Simulation summary

We ran r²SCAN+rVV10 on a free-standing (-111) film of 5 cation layers cut from monoclinic (P21/c) ZrO2 (with 4 H2O taken up on each face per 44 Å² cell) (remark: not checked against measurements) and found that its mean bond length in cation layer 1 (counted from the surface, mean of both faces) is 2.150 Å, its mean bond length in cation layer 2 (counted from the surface, mean of both faces) is 2.142 Å and its mean bond length in cation layer 3 (counted from the surface, mean of both faces) is 2.142 Å.
We ran r²SCAN+rVV10 on a Pca2_1 HfO$_{2}$ (111) slab in vacuum (3 cation layers) (c is the polar axis, 4 O per 45 Å² exchanged for F on each surface (2 F per O), faces assigned from the as-cleaved polarization) (remark: not checked against measurements; the film left that phase as it relaxed, and what it became depends on the search) and found that its mean bond length in cation layer 1 (counted from the polarization's positive face) is 2.093 Å, its mean bond length in cation layer 2 (counted from the polarization's positive face) is 2.119 Å and its mean bond length in cation layer 3 (counted from the polarization's positive face) is 2.076 Å.